DFT results

FePt₂Cu (space group I4/mmm) by DFT-r2SCAN => density 15.45 g/cm3, energy relative to the most stable decomposition products -53 meV per atom, cohesive energy per atom 5.31 eV per atom, N(EF) 0.40 per eV per atom [measured: FePt2Cu (tulameenite, P4/mmm): density = 15.62 g/cm³ (calculated from X-ray cell)]
Nb₃MnC (space group Cm) by DFT-r2SCAN => mean atomic volume 15.5 Å³ per atom